orthorhombic HfZrTiN3 (space group Imm2) by DFT (PBEsol) => a 3.136 Å, b-axis lattice constant 4.444 Å, cell length c 9.399 Å